Computed values

| Formula | Symmetry | Functional | Least vertical distance from the electrons' band to the next, near its edge, in HSE06, up to 5 eV [eV] | Limited density-of-states mass of the electrons in HSE06 [mₑ] |
|---|---|---|---|---|
| Sc3Al3C2O5 | P6_3/mmc, no. 194 | HSE06 | 0.00 | 1.20 |